Computed values

Crystal; Method; Remark; Barrier to cross the sheet from its most stable binding site [eV]
one Rh atom on free-standing pristine monolayer InSe; RPBE on r²SCAN+rVV10 geometries; not checked against measurements; 1.75
Mo adatom on a free-standing 1T-TiS2 monolayer with a nearest-neighbour S divacancy across the layer, one vacancy in the top and one in the bottom face; RPBE on r²SCAN+rVV10 geometries; "not checked against measurements; the empty opening is metastable; assumes that the spin changes freely; a lower state that displaces an atom of the sheet isn't counted"; 1.73
isolated Nb atom on substrate-free 1H-MoSe2 single layer with two side-by-side through-thickness Se divacancies; rev-vdW-DF2 on r²SCAN+rVV10 geometries; "not checked against measurements; leaving the opening costs more"; 0.73
isolated W atom on free-standing monolayer 1H-MoS2 containing a tilt grain boundary of misorientation angle 21.8° made of 5- and 7-membered rings with Mo-Mo homoelemental bonds; rev-vdW-DF2 on r²SCAN+rVV10 geometries; "not checked against measurements; leaving the opening costs more"; 0.54
one Rh atom on a substrate-free 1T-SnS2 single layer with an isolated S vacancy in the upper atomic plane of S; r²SCAN+rVV10; not checked against measurements; 2.26
Sr adatom on a free-standing 1T-SnS2 monolayer with a nearest-neighbour S divacancy across the layer, one vacancy in the top and one in the bottom face; rev-vdW-DF2 on r²SCAN+rVV10 geometries; "not checked against measurements; may not be converged"; 2.17
one Cr atom on a substrate-free 1T-SnS2 single layer with an isolated S vacancy in the upper atomic plane of S; HSE06+rVV10 on r²SCAN+rVV10 geometries; "not checked against measurements; a lower state that displaces an atom of the sheet isn't counted"; 2.25
one Mn atom on free-standing pristine monolayer GaSe; RPBE on r²SCAN+rVV10 geometries; not checked against measurements; 1.33